First-principles data

Ni6P4Y (P-6m2) by r2SCAN meta-GGA => ε2^inter(3 eV) 11, ε2^inter(5 eV) 7.7